First-principles data

r²SCAN gives the Sr-Mg-Ga compound SrMg3Ga (P21/m, monoclinic) a permittivity at 633 nm (ε1) of -5.3 and a permittivity at 633 nm (ε2) of 28.